C$_2$H$_2$ adsorbed on the Rh(100) surface | rev-vdW-DF2 | ΔZPVE on adsorption 0.06 eV | q$_{Bader}$(ads) -0.33 e | Δφ on adsorption at 1.16 nm² per adsorbate -0.26 eV | highest adsorbate normal-mode frequency (harmonic approximation) 2969 cm-1
hydroxylated α-cristobalite SiO$_2$(101) (single silanols, 4.9 OH/nm²), band of the bend of OH bonded to Hf and Si (mixed with the Hf-O stretch of OH bonded to Hf; the lower in wavenumber of 2 such; one mode per cell) at the reacting site after the step Hf-O-H* + InMe3 → Hf-O-InMe2* + CH4 (earlier: HfCl4 binds at O-H and loses Cl as HCl, then H2O replaces the grafted group's Cl with OH, releasing HCl (three times)), in-plane cell area of 1.6 nm² | r2SCAN+rVV10 (remark: such values missed their lab check in r2SCAN+rVV10; the product may have lower forms; less sure, as it couples to atoms that were held) | harmonic frequency 568 cm-1
gaseous RuCpEt(CO), name: carbonyl(cyclopentadienyl)(ethyl)ruthenium | G0W0@ωB97X-D3(BJ)//ωB97X-D3(BJ) (remark: not checked against measurements) | electron binding energy of occupied level 1, numbered downward from the highest with degenerate levels taken together 7.6 eV | electron binding energy of occupied level 2, numbered downward from the highest with degenerate levels taken together 7.6 eV | electron binding energy of occupied level 3, numbered downward from the highest with degenerate levels taken together 8.4 eV | electron binding energy of occupied level 4, numbered downward from the highest with degenerate levels taken together 9.0 eV | electron binding energy of occupied level 5, numbered downward from the highest with degenerate levels taken together 9.7 eV | electron binding energy of occupied level 6, numbered downward from the highest with degenerate levels taken together 10.3 eV
amorphous SiO2 between TiN(001) electrodes with 1.7 more O per nm², N atom (bonded to 4 Ti at 1.95 to 2.08 Å; 2.2 Å from the defect's centre; in the electrode's outer plane) at a Ti vacancy (in the electrode's outer plane) in a stack | r2SCAN ΔSCF (remark: atoms' shifts narrowly missed their lab check; one small model of the interface) | XPS binding-energy shift of N 1s from the same atom's defect-free value -0.68 eV
ordered Hf$_{0.5}$Zr$_{0.5}$O$_2$ (Cmmm), cadmium incorporated on the zirconium sublattice (Cd$_\text{Zr}$) | r2SCAN (remark: this charge state isn't settled) | nearest-neighbour distance d$_{NN}$ of Cd (neighbour: O), charge +1 2.11 Å | Cd dopant offset from the lattice site at q = +1 0.35 Å | nearest-neighbour distance d$_{NN}$ of Cd (neighbour: O), charge -1 2.21 Å | Cd dopant offset from the lattice site at q = -1 0.00 Å
near-interface H interstitial at Al$_2$SiO$_5$ on GaN(0001), interface 1: amorphous Al$_2$SiO$_5$ on the (0001) Ga-terminated face of GaN, site 5.0 Å into the Al$_2$SiO$_5$, bonded to 1 O at q = +1, to 1 Si at q = -1 | r2SCAN (remark: one site in one model; one charge is only metastable; the same calculation in HSE06 missed its lab check) | defect transition level (+1/-1) above E$_V$ of GaN 2.58 eV
the aqueous oxidation of the Si-Si bond of SiH(SiH3)(OH)-SiH3 (a cluster model of silicon) by H2SO5, 3 further explicit waters, etchant at 1 mol/L, its parts already together, multistep oxidation | r2SCAN-D4/SMD//B3LYP-D4 (remark: this method missed its lab check; the change with temperature is unreliable) | lg(k/s⁻¹) per bond from Eyring theory at 80 °C and c(preassociated etchant) = 1 mol/L 2.8 | lg(k/s⁻¹) per bond from Eyring theory at 130 °C and c(preassociated etchant) = 1 mol/L 2.9
beta-gallium oxide, complex formed by iron incorporated on the gallium sublattice and aluminum incorporated on the gallium sublattice (Fe$_\text{Ga}$–Al$_\text{Ga}$), charge +1, spin 2, on the Ga site with 6 O at a mean 2.00 Å and the Ga site with 6 O at a mean 2.00 Å, about C1 symmetry, nucleus: O with 2 Ga at 1.87 to 1.99 Å, 1 Al at 1.97 Å and 1 Fe at 2.18 Å, 2.18 Å from the atom with the most spin | PBEsol on HSE06 geometries (remark: the ground state is unsure) | isotropic hyperfine parameter a for ¹⁷O -12.1 MHz | ¹⁷O anisotropic hfi parameter (A∥ − a)/2 -4.05 MHz | oxygen-17 quadrupole coupling constant (QCC) -2.46 MHz | site spin magnetisation (Voronoi-cell integration) 0.098 electrons
reaction WOF$_4$* + H* → WOF$_3$* + HF* on Si-terminated tetragonal WSi$_2$(112) precovered with 7.2 H per nm², in-plane cell area 1.24 nm² | harmonic transition-state theory on rev-vdW-DF2 (remark: this method missed its lab check on clean surfaces' barriers; the layer rearranges into a higher form than its reference, and a lower one may exist; may be too fast, as any rise to the separated fragments isn't counted) | log10 of the forward reaction rate per site in s⁻¹ at unit coverages and 200 °C -0.9 | log10 of the forward reaction rate per site in s⁻¹ at unit coverages and 300 °C 1.6 | log10 of the forward reaction rate per site in s⁻¹ at unit coverages and 400 °C 3.3
alpha-gallium nitride, complex formed by manganese incorporated on the gallium sublattice and cadmium incorporated on the gallium sublattice (Mn$_\text{Ga}$–Cd$_\text{Ga}$), charge -1, spin 2, about Cs symmetry, nucleus: Ga with 4 N at 1.95 Å, 3.18 Å from the atom with the most spin, mean of 2 alike | DD-PBE0 on HSE06 geometries (remark: the sign means little, as η is near 1) | C$_Q$(⁶⁹Ga) -1.58 MHz
amorphous HfO$_2$ surface with F at an areal density of 6.7 atoms/nm², O atom (bonded to C, and to Hf of the surface) of intact adsorbed Mo(CO)6, θ = 0.84 nm⁻² | r2SCAN on r2SCAN+rVV10 geometries (remark: one small patch, and a learned potential made the glass; the surface is metastable, as it has a lower form) | Bader charge on O in the ground state -1.20 e | net Bader charge of the core-ionized oxygen atom, core-hole charge included -0.73 e | screening electrons gained by the adsorbate with the core hole (Bader count, which overstates charge transfer) 0.08
α-NbO2 (I41/a), interstitial Li, with the pure elements as reservoirs | HSE06 (remark: a lower state may be missing; not checked against measurements) | energy of defect formation with the Fermi level at the gap centre -1.07 eV | energetically most favorable charge state, Fermi level halfway between VBM and CBM 1 e | formation energy at the VBM for charge state +1 -1.82 eV | formation energy at the VBM for charge state 0 -0.49 eV
bixbyite yttrium oxide, complex formed by an oxygen vacancy defect and germanium incorporated on the yttrium sublattice (Vac$_\text{O}$–Ge$_\text{Y}$), charge -2, spin 1/2, on the Y site with 6 O at a mean 2.28 Å, about C1 symmetry, nucleus: O with 1 Ge at 1.93 Å and 3 Y at 2.23 to 2.34 Å, 1.93 Å from the atom with the most spin | DD-PBE0 on HSE06 geometries | isotropic hyperfine parameter a for ¹⁷O -7.76 MHz | ¹⁷O anisotropic hfi parameter (A∥ − a)/2 -7.98 MHz | oxygen-17 quadrupole coupling constant (QCC) -4.85 MHz | site spin magnetisation (Voronoi-cell integration) 0.055 electrons
wurtzite-structure ZnO containing 4.17 at.% sodium and 4.17 at.% aluminum relative to total cations, cell relaxed to zero stress, single Zn$_{44}$Na$_2$Al$_2$O$_{48}$ SQS, lowest-energy polarization inversion path found with no imposed uniformity, 48 f.u. | r2SCAN+rVV10 (remark: not checked against measurements) | polarisation switching barrier 58.4 meV per formula unit
wurtzite AlN (P63mc), Hf on Al's site next to interstitial H, charge -1, spin 1/2, about C1 symmetry, nucleus: Al with 4 N at 1.87 to 1.90 Å, 5.25 Å from the atom with the most spin | DD-PBE0 on HSE06 geometries (remark: rough, as it's sensitive to the k-mesh; the isotropic part lacks core polarization) | isotropic ²⁷Al HFCC 32.1 MHz | ²⁷Al dipolar hyperfine coupling b (A$_∥$ = a$_{iso}$ + 2b) 1.20 MHz
Pt (Fm-3m), Mn on Pt's site at the top of the slip by 1/6[11-2] on (111) | r2SCAN (remark: not checked against measurements) | segregation energy at the site closest to the fault plane (negative = bound) 0.030 eV | minimum segregation energy among sites near the fault, negative if attractive -0.052 eV | change in fault energy per 1% of sites, estimated for a dilute random solid solution -3.5 mJ/m²
TiAlN$_2$ (I4$_1$/amd), migration of the osmium interstitial, ordered phase of the alloy | r2SCAN (remark: not checked against measurements) | diffusion barrier along [100] 1.98 eV | 3D migration barrier 2.14 eV | transition-state solution energy of Os, highest saddle, vs. elemental bulk Os 12.53 eV
amorphous 5:1:3 indium-gallium-zinc oxide, O atom (bonded to 2 In and 2 Zn at 1.99 to 2.31 Å), melt-quench model no. 6, without defects | HSE06 on r2SCAN geometries (remark: such values missed their lab check; a learned potential made the glass; the sign means little, as η is near 1) | C_Q (e²qQ/h) of ¹⁷O 2.77 MHz
adsorbed I atom on the Si-terminated NiSi$_2$(111) surface precovered with 1.7 PF$_3$/nm², in-plane cell area 1.15 nm² | rev-vdW-DF2 (remark: this method missed its lab check on clean surfaces; an adsorbed state may be short-lived) | E$_{ads}$ (negative if bound) -2.62 eV | shift in adsorption energy vs. the clean surface (positive if weaker) -0.10 eV
antimony telluride (Sb$_2$Te$_3$), antimony recoil atom, tetradymite, 140-atom cell, T = 0 K, lattice relaxed with r2SCAN+rVV10, knock-on atom with 6 Te neighbours, launched along [-1 0.39 0.61 0.14], 19° from pointing straight at a bonded neighbour, 1.0 Å miss distance from the Te atom 2.8 Å ahead, one MD trajectory, recoil energy 20.6 eV | RPBE on r2SCAN geometries (remark: not checked against measurements) | maximum potential energy along the trajectory relative to the perfect crystal 14.36 eV
niobium diboride (NbB$_2$) (P6/mmm), osmium interstitial (Os$_\text{i}$) | optB86b-vdW on r2SCAN geometries (remark: not checked against measurements; it pushes an atom of B off its site) | solution energy of Os relative to bulk Os 7.42 eV
the aqueous oxidation of the Ge-Si bond of GeH2(SiH3)-SiH3 (a cluster model of SiGe) by H2O2, no further explicit waters, etchant at 1 mol/L, one-step oxidation | DLPNO-CCSD(T)/CBS//B3LYP-D4 plus ωB97M-V/SMD solvation (remark: this method missed its lab check; the change with temperature is unreliable; another saddle is lower in this method; ωB97M-V's barriers for Ge and SiGe are far above those from measured etch rates) | log₁₀(k$_{TST}$/s⁻¹) per bond (80 °C, [etchant] = 1 M) -13.1
diamond-cubic Ge (Fd-3m), In on Ge's site next to a vacancy of Ge, at the measured lattice, charge -2, spin 1/2, about C2h symmetry | PBEsol on HSE06 geometries (remark: probably depends on the cell's size; sensitive to the k-mesh) | sum of Ge atomic spin populations 0.99 electrons | sum of In atomic spin populations 0.01 electrons
amorphous Ga-Zn oxide (Ga:Zn = 1:1), Ga atom (bonded to 4 O; 3.83 Å from the defect) at an O vacancy holding one H (charge +1; as H on metal; the missing O was bonded to 1 Ga and 3 Zn; nearest metals Zn at 1.9 Å, Zn at 1.9 Å, Ga at 2.0 Å, Zn at 2.4 Å and Zn at 3.7 Å) | HSE06 on r2SCAN geometries (remark: such values missed their lab check; a learned potential made the glass) | C_Q(⁷¹Ga) -14.8 MHz